α-strontium metatantalate | r2SCAN | shear modulus 82 GPa | Young's modulus E 205 GPa